Formula; System; Method; Remark; Cl-H bond length within the adsorbate [Å]
HCl(ads) on Si-terminated t-MoSi2(112) with preadsorbed Si (7.3 nm⁻²); in-plane cell area 1.24 nm²; rev-vdW-DF2; the search may have missed a lower arrangement of the layer; 1.37